First-principles data

With HSE06, we obtain for the Ti_Si–Cl_C center in 4H-SiC (4H polytype, charge +1, spin 1, on the quasi-cubic site of C and the quasi-cubic site of Si, about Cs symmetry, nucleus: Cl with 3 Si at 2.24 to 2.57 Å and 1 Ti at 2.41 Å, part of the defect, 2.41 Å from the atom with the most spin) (remark: the ground state is unsure; the isotropic part lacks core polarization; in a test radical the isotropic part was over 25% off the all-electron value) a smallest-magnitude principal value of the ³⁵Cl hyperfine tensor of 36.5 MHz, a ³⁵Cl A-tensor eigenvalue with the middle absolute value of 36.9 MHz and a ³⁵Cl HFC tensor principal component (largest in magnitude) of 38.5 MHz.